Calculated properties

| crystal | space group | system | method | computed minimum direct band gap [eV] |
|---|---|---|---|---|
| YInTe2Cl2 | - | sheet, +2.4% biaxial strain in its plane | HSE | 2.734 |
| CdZn2Ga2O6 | R3m | with the lattice vectors of CdZn2In2O6 | r²SCAN | 0.735 |